DFT results

[MACE-MPA-0 (machine-learned potential)] Al3Ca3Ge2Zn (P-62m): energy of formation = -0.4 eV per atom
[r²SCAN+SOC] AlIn3Pt4Ta4 (P-43m): energy of formation = -0.6 eV per atom
[r2SCAN meta-GGA] RhTi3 (Cmcm): energy of formation = -0.5 eV per atom
[DFT-LDA] RbCdSbBr2Cl4 (C2) (remark: doubtful: it includes the strain energy of another functional's geometry): energy of formation = -1.3 eV per atom